First-principles data

Task: estimate the HSE06 hybrid DFT result for orthorhombic MgYNO in No. 26 (cell parameters taken from MgLaNO).
Answer: theoretical smallest direct gap 2.804 eV

Q: What does HSE06 hybrid DFT give for cubic intermetallic LiRuPdIn in No. 216?
A: The C44 is 65.82 GPa, the isotropic Poisson ratio (VRH) is 0.339, the longitudinal wave velocity of the polycrystalline aggregate is 4.611 km/s, the polycrystalline transverse sound velocity is 2.278 km/s and the Debye characteristic temperature from elastic data is 308.4 K.